With r2SCAN, we obtain for LaNbS4 (I41/a) (in the unit cell of LaVS4) a calculated E_gap of 1.46 eV. With MS2, we obtain for NiPt3 (P4/nmm) an electronic density of states near the Fermi level (within about 0.2 eV) of 1.253 states/eV per atom, a spin polarization around the Fermi energy of -6.88 % and a largest atomic spin magnetic moment of 0.835 μ_B. Calculations on PbMg5Se6 (C2/m) with r2SCAN yield a cell volume per atom of 22.1 A^3/atom. With r2SCAN, we obtain for Ga5Al2As5Sb2 (R3m) (ε_[0001] = +3%, uniaxial) a cell volume per atom of 25.0 A^3/atom. With HSEsol, we obtain for Ba2CuP2 (Cmc21) a calculated E_gap of 0.00 eV. Calculations on Co2Fe4Ni3 (C2/m) with PBEsol yield a cell volume per atom of 10.7 A^3/atom. With GAM, we obtain for Si13C (Imm2) (at 20 GPa) a calculated E_gap of 0.00 eV. With SCAN0, we obtain for BiSbTe2Se2 (Cm) (at 0.5 GPa) (remark: doubtful) a calculated E_gap of 1.21 eV. Calculations on CCdTS (Cu2CdSnS4) (Ama2) with WC yield an electronic density of states near the Fermi level (within about 0.4 eV) of 0.331 states/eV per atom. With PET-OMat-S (machine-learned potential), we obtain for Sr3SnTe4 (Pmm2) (+1% uniaxial strain along [001]) a strain energy Es of 0.405 meV atom⁻¹ and an axial stress under uniaxial loading (tensile positive) of 0.361 GPa. With PBEsol, we obtain for SnGeSi4N8 (Pm) (ε_[100] = -1%, uniaxial) a calculated min. direct gap of 2.845 eV. Calculations on Cd5Zn2Se3Te4 (R3m) with r2SCAN-L yield a calculated min. direct gap of 0.543 eV. With v2-sregTM, we obtain for MnCo2Al (Fm-3m) (+0.8% equibiaxial strain in (110)) an electronic density of states near the Fermi level (within about 0.2 eV) of 0.503 states/eV per atom, a Fermi velocity averaged over the Fermi surface of 1.680 10⁵ m/s, a spin polarization around the Fermi energy of 84.49 % and a largest atomic spin magnetic moment of 2.610 μ_B. Calculations on SbAlBP3 (Imm2) with HSE06 yield a calculated E_gap of 0.00 eV. Calculations on NiCu2Mn2O6 (R3) with PBEsol+SOC yield a net spin moment of 0.18 μB per atom. Calculations on C8H8OSe2 (P-1) (at 0.5 GPa) with r2SCAN+D3(BJ) (remark: doubtful) yield an electron effective mass m* of 4.49 m₀. With r2SCAN, we obtain for MgBeZn4Se6 (P3m1) an E_form of -0.93 eV/atom. Calculations on RhNiAl (P3m1) with PET-OMat-S (machine-learned potential) yield a bulk elastic modulus of 166 GPa. Calculations on TaNb5P6 (Amm2) (-2% biaxial strain in the (100) plane) with PBEsol yield an electronic density of states near the Fermi level (within about 0.4 eV) of 0.274 states/eV per atom, a strain energy Es of 12.04 meV atom⁻¹ and an avg. in-plane stress (+ = tension) of -6.207 GPa. Calculations on MnGa2Al6 (P-62m) with mBEEF (remark: doubtful) yield an electronic density of states near the Fermi level (within about 0.2 eV) of 0.290 states/eV per atom. With HSE06, we obtain for Sr2AuIn (Amm2) an E_form of -0.54 eV/atom. Calculations on CrInTe4 (P2/m) with PBEsol yield an electronic density of states near the Fermi level (within about 0.4 eV) of 0.512 states/eV per atom and a largest atomic spin magnetic moment of 2.618 μ_B. Calculations on IrAlO4 (I41md) with vdW-DF-cx yield an electronic density of states near the Fermi level (within about 0.4 eV) of 0.323 states/eV per atom. Calculations on carbon ditelluride (CTe2) (Pbcn) (at 1 GPa) with rVV10 yield a cell volume per atom of 31.0 A^3/atom.